First-principles data

CdZn4Se4S(152) surface [Imm2, no. 44] (terminated by CdZn4Se4S over CdZn4Se4S, from the bulk band edges) was studied in r2SCAN, where its electron affinity (EA) equals 4.27 eV.
Ba2Ni2Ga [R-3m, no. 166] was studied in r²SCAN+rVV10, where its exfoliation energy per unit area equals 42.0 meV Å⁻², its E_exfol/atom equals 128 meV/atom, its monolayer density of states at the Fermi level equals 0.53 per eV per atom, its single-layer work function Φ equals 2.80 eV and its monolayer total magnetic moment equals 0.37 μB per formula unit.
Within r2SCAN, beta-TiFeH(101) surface [Pmma, no. 51] (terminated by a half-occupied layer of H over Fe) is found to have a vacuum work function of 3.99 eV.
Within r²SCAN with HSE06 band edges, an arsenic substitutional on silicon in AgGeSiP3 [Cm, no. 8] (in the growth that favours it most) is found to have a formation energy in the 0 charge state with the Fermi level at the valence band maximum of 1.50 eV, a formation energy in the -1 charge state with the Fermi level at the valence band maximum of 1.55 eV, a formation energy in the -2 charge state with the Fermi level at the valence band maximum of 2.30 eV and a formation energy in the -3 charge state with the Fermi level at the valence band maximum of 3.01 eV.